Calculated properties

crystal  system  theory  remark  result
O atom in an interstitial position near the boundary between orthorhombic Hf$_{0.5}$Zr$_{0.5}$O$_2$(100) and amorphous Al$_2$O$_3$  4.7 Å into the orthorhombic Hf0.5Zr0.5O2 from interface 2, bonded to 1 Hf + 2 Zr at charge 0, bonded to 2 Hf + 2 Zr at charge -2  HSE06  one site in one model; the defect moves or rebonds away from this site; its depth differs with its charge; this method missed its lab check  transition level above valence band of orthorhombic Hf0.5Zr0.5O2 (0/-2) 2.31 eV; transition level below conduction band of orthorhombic Hf0.5Zr0.5O2 (0/-2) 3.26 eV; transition level above valence band of amorphous Al2O3 (0/-2) 2.10 eV; transition level below conduction band of amorphous Al2O3 (0/-2) 3.34 eV
near-interface V_O–H defect in the o-Hf$_{0.5}$Zr$_{0.5}$O$_2$(100)/a-SiO$_2$ stack  1.8 Å into the orthorhombic Hf0.5Zr0.5O2 from interface 2  HISS  one site in one model; a metastable level in HSE06; the passivant doesn't stay bonded at the defect; its depth differs with its charge; the same calculation in HSE06 missed its lab check  transition level above valence band of orthorhombic Hf0.5Zr0.5O2 (+3/+2) 4.19 eV; transition level above valence band of orthorhombic Hf0.5Zr0.5O2 (+2/+1) 3.15 eV